DFT results

- Ir2ZnGa in P4/mmm: DFT-r2SCAN mass per unit volume 15.83 g/cm³, mean nearest-neighbour distance 2.599 angstrom, a-axis lattice constant 3.009 angstrom, c-axis length 6.022 angstrom, average distance from the Ga site to its 8 nearest neighbors 2.592 angstrom
- ordered Zr₀.₂₅Ti₀.₇₅AuAl in C2/m, No. 12: DFT-r2SCAN mass per unit volume 9.331 g/cm³, mean nearest-neighbour distance 2.667 angstrom, a-axis lattice constant 14.09 angstrom, cell length b 4.427 angstrom, c-axis length 7.698 angstrom, conventional unit cell angle β 123.1 deg